Simulation summary

With PBEsol, we obtain for a F_O center (site 2 of 4) in Ba2MnO3 (space group C2/c) (1/12 substitution) (remark: not the ground state) a theoretical widest DOS gap near the Fermi level EF of 0.256 eV and a theoretical energy of the lowest unoccupied state relative to the highest occupied state of 0.256 eV.

With HSE06, we obtain for a (10-10)-oriented surface of Sc2Ni3Si (space group P63/mmc) (4.3-Å-thick slab) a DOS within ~0.2 eV of EF of 0.313 states/eV per atom.

With AM05, we obtain for a Ni_Nb⁰ center in NbNi2 (space group I4/mmm) (27-atom supercell) a DOS within ~0.4 eV of EF of 0.761 states/eV per atom.

Calculations on LaIr3Rh2 (space group Cmmm) with MACE-MPA-0 (machine-learned potential) yield a cell volume per atom of 18.0 A^3/atom.

With BEEF-vdW, we obtain for a Pd_Ga⁰ center in ordered ZrPdCuGa0.5Al0.5 (space group P-4m2) (32-atom host supercell, chemical potentials taken from the elemental phases) (remark: doubtful: it includes the strain energy of another functional's geometry) a defect formation enthalpy ΔHf of 0.47 eV.

With r2SCAN, we obtain for a (100) film of NiHfAs2 (about 10 Å thick (on the ordered crystal's own axes), with Sb for the outermost As) a work function φ of 4.30 eV.

Calculations on a Ga_Si center in Sc5SiS4 (space group I4/m) (1/4 substitution) with r2SCAN+rVV10 yield a substitution energy E_sub of 0.50 eV.

Calculations on a La_Sc center (7-fold site) in Sc4Ir3 (space group R-3m) (1/16 substitution) with PBEsol yield a substitution energy E_sub of 1.20 eV.

Calculations on the (100) surface of BeCdSn2As4 (space group I-4) (8.7 Å film) with PET-OMat-S+D3(BJ) (machine-learned potential) yield a surface formation energy of 0.85 J/m2.

With r2SCAN+rVV10, we obtain for V substituting for Ti in γ-TiAl (space group P4/mmm) (1 in 16) a DOS within ~0.4 eV of EF of 0.781 states/eV per atom.

With HSE06, we obtain for SrRh2B2 (space group Fddd) a theoretical bandgap energy of 0.00 eV.

With HSEsol, we obtain for a (11-20)-oriented surface of Ca2Mg6Y (space group P6/mmm) (13.6-Å-thick slab) a theoretical bandgap energy of 0.00 eV.

With r2SCAN, we obtain for Gd2Pd6In (space group P-3m1) a bulk modulus of 117 GPa.

Calculations on Ag with HSE06 yield a DOS within ~0.2 eV of EF of 0.232 states/eV per atom and a mean magnitude of the group velocity on the Fermi surface of 16.27 10⁵ m/s.

Calculations on a (110)-oriented surface of full-Heusler TiRu2Ge (4.3-Å-thick slab) with HSE06 yield a theoretical bandgap energy of 0.00 eV.

Calculations on a Nb_Ca center in triclinic CaGe2O5 (x_Nb = 25%) with WC (remark: doubtful: the moment doesn't fit the electron count, so bands are partly filled on this k-mesh) yield a total magnetization of the cell of 2.031 μ_B and a maximum site-projected spin moment of 1.411 μ_B.